Calculated properties

r²SCAN predicts that Ti2NbMo5 in I4/mmm has a formation enthalpy of -0.08 eV/atom.

r²SCAN predicts that VS in P63/mmc has a me* of 1.60 m₀.

r²SCAN predicts that La2Nb2O5Se2 in I4/mmm has a formation enthalpy of -2.80 eV/atom.

r²SCAN predicts that Zr2Ni2Zn in Immm has a zirconium electric field gradient (Vzz) of 2.38 ×10²¹ V/m², an asymmetry parameter η of the Zr EFG tensor of 0.80, a magnitude of CQ(Zr) of 10.1 MHz, a Zr NQR frequency ν_NQR (highest line) of 2.77 MHz, a nickel electric field gradient (Vzz) of 3.84 ×10²¹ V/m² and an asymmetry parameter η of the Ni EFG tensor of 0.72.